CaZn₃BiSb₂Te [P-3m1, No. 164] by r2SCAN -> net magnetization 0.00 μB/atom
NdN [P63/mmc] by r2SCAN (remark: 4f moments left out) -> net magnetization 0.00 μB/atom [measured: NdN (NaCl type, Fm-3m): saturation moment per atom 1.55 μB (0 K)]
Heusler Ru2HfSn [Fm-3m] by r2SCAN -> net magnetization 0.00 μB/atom
Ca2CdBi2 [Pm] by r2SCAN+rVV10 -> net magnetization 0.00 μB/atom
VW [Pm-3m, No. 221] by r2SCAN -> net magnetization 0.00 μB/atom
MgTiMoO₆ [P2₁2₁2, No. 18] by r2SCANh -> net magnetization 0.00 μB/atom
Ru₄SnGe₃ [R3, No. 146] by r2SCAN -> net magnetization 0.00 μB/atom
BaLaPd₂O₄ [P4/mmm, No. 123] by r2SCAN -> net magnetization 0.00 μB/atom
LiSr₂AgB₂S₆ [P2₁/c, No. 14] by r2SCAN -> net magnetization 0.00 μB/atom
Zn₄Si₁₀O₂₃F₂ [C2, No. 5] by r2SCAN -> net magnetization 0.00 μB/atom
Li₂NiSi [F-43m, No. 216] by PBEsol -> net magnetization 0.00 μB/atom
NbZnSi [Cmcm, No. 63] by r2SCAN+D4 -> net magnetization 0.00 μB/atom
GdY₃O₆ [Ia-3, No. 206] by r2SCAN (remark: the magnetic order is undecided) -> net magnetization 0.70 μB/atom
Sc₂SeS₂ [Immm, No. 71] by r2SCAN -> net magnetization 0.00 μB/atom
IrB [P6₃mc, No. 186] by r2SCAN -> net magnetization 0.00 μB/atom
RuVO4 [P21/c] by r2SCAN -> net magnetization 0.08 μB/atom
CsYAgTe₃ [Cmcm, No. 63] by optB86b-vdW -> net magnetization 0.00 μB/atom
LiPtSbS₃ [P2₁2₁2₁, No. 19] by r2SCAN+rVV10 -> net magnetization 0.00 μB/atom
Y₂Mg₃Ru [P4/mmm, No. 123] by r2SCAN -> net magnetization 0.00 μB/atom
CuAlAs₄ [P4₁, No. 76] by r2SCAN -> net magnetization 0.00 μB/atom
Li₄C₄Sb [P2₁/m, No. 11] by PBEsol -> net magnetization 0.00 μB/atom
Hf₂NbCu [P4/mmm, No. 123] by r2SCAN -> net magnetization 0.00 μB/atom
Mg₂PtHg [Fm-3m, No. 225] by r2SCAN -> net magnetization 0.00 μB/atom
AgZn₂InS₄ [Pmn2₁, No. 31] by r2SCAN -> net magnetization 0.00 μB/atom